Calculated properties

[r2SCAN+rVV10] C14H28N12O10 [P-1]: electron effective mass = 3.40 electron masses
[HSE06] BaPr2Ti3O10 [Cmcm] (remark: 4f levels left out): calculated band gap = 3.52 eV
[r2SCAN+rVV10] Rb4MgAs2 [R-3m]: electrons per atom (filled shells, Rb 4p) = 6.0, band centre from the valence band top (filled shells, Rb 4p) = -11.78 eV, electrons per atom (filled shells, As 4s) = 1.8, band centre from the valence band top (filled shells, As 4s) = -8.80 eV, electrons per atom (filled shells, As 4p) = 4.8, band centre from the valence band top (filled shells, As 4p) = -0.57 eV
[r2SCAN+U] Ba2MnTaO6 [Pnma]: elastic constant (C44) = 99.9 GPa, elastic constant (C55) = 65.7 GPa, elastic constant (C66) = 108 GPa